We ran RPBE on AlInP₂ (P6̄m2, #187) and found that its V/N is 23.7 A^3/atom.
When Zr₂CN (P4/mmm, #123) is calculated with MACE-MPA-0 (machine-learned potential), the C44 is 162.8 GPa, the νH is 0.216, the polycrystalline longitudinal sound velocity is 8.488 km s⁻¹, the S-wave velocity of the polycrystalline material is 5.111 km s⁻¹ and the θD^el is 723.6 K.